Simulation summary

PBEsol ΔSCF on r²SCAN geometries predicts that the phosphorus-vacancy pair (P<sub>Si</sub>–v<sub>O</sub>) in zircon-type hafnium(IV) silicate (charge -1, atom: P with 2 O at 1.65 Å and 1 Si at 2.36 Å, part of the defect) (remark: such values missed their lab check, which had only other elements) has a core-level P 2p binding-energy shift (relative to P on Si's site at charge +1) of -4.12 eV.